Calculated properties

* VPa₂O₆ (space group Pnnm): r2SCAN V–O nearest-neighbor distance 2.07 angstrom, Pa–O nearest-neighbor distance 2.17 angstrom
* MnCrB₂ (space group Amm2): r2SCAN density of electronic states at ε_F 0.30 per eV per atom
* InBePO₄ (space group Pna2₁): r2SCAN electron effective mass along c 0.63 m_0, electron mass parallel to the b-axis 0.92 m_0, electron effective mass along a 1.5 m_0
* TaP₄S₄Cl₅ (space group P1̄): r2SCAN+rVV10 DOS effective mass m_d* of the conduction band 12 m_0, 300 K effective density of conduction-band states N_C 1e+21 per cm³, CB1–CB2 separation 0.00 eV, effective mass of a hole (m*_h) 3.2 m_0, hole density-of-states effective mass 3.0 m_0, VB effective density of states at 300 K 1.3e+20 per cm³
* OsNiSrO₆ (space group P312): r2SCAN+U Ni local moment 1.63 Bohr magnetons, O local moment 0.05 Bohr magnetons
* MoRuB (space group Pnma): r2SCAN zz component of the Mo electric-field-gradient tensor in its principal axis system 5.21 ×10²¹ V/m², EFG asymmetry parameter η at the Mo site 0.55, magnitude of e²qQ/h at the Mo site 2.77 MHz, highest-frequency Mo NQR line 0.789 MHz, zz component of the Ru electric-field-gradient tensor in its principal axis system -8.75 ×10²¹ V/m², EFG asymmetry parameter η at the Ru site 0.39
* CrY₆Si₂S₁₄ (space group P1): r2SCAN elastic stiffness constant C11 84.0 GPa, elastic stiffness constant C12 58.8 GPa, elastic stiffness constant C13 57.4 GPa, elastic stiffness constant C22 125 GPa, elastic stiffness constant C23 43.4 GPa, elastic stiffness constant C33 122 GPa
* MnCuSbO₆ (space group P4₂nm): r2SCAN+U shifted to the HSE06 gap refractive index for 589 nm light polarised normal to the c axis 3.47, refractive index at 589 nm for light polarized along c 3.27